Calculated properties

MACE-MPA-0 (machine-learned potential) run on HAlSeO5 in C2/c finished: bulk modulus = 63 GPa
rVV10 run on C10H14FeN4O12 in P-1, at 8 GPa (remark: doubtful: two programs disagree under rVV10) finished: maximum atom-resolved spin moment = 3.518 μB